Calculations on one triplet O2 molecule in amorphous TiSi2O6 (at one cell's bottleneck, in a ring of 3 Ti, 3 Si and 6 O atoms, centred 2.09 Å from the nearest atom of the undisturbed glass, closest contact O to O 2.54 Å) with r²SCAN+rVV10 (remark: not checked against measurements; a learned potential made the glass; the search can miss sites where the gas takes an electron or reacts) yield a permeation activation energy E<sub>P</sub> (maximum along the most favorable pathway through the glass, measured from the free gas) of 0.73 eV, a diffusion barrier (highest point on the lowest-barrier path through the glass, relative to the lowest-energy site) of 1.05 eV and a ΔE<sub>ZPE</sub> for the barrier to permeation of 0.05 eV.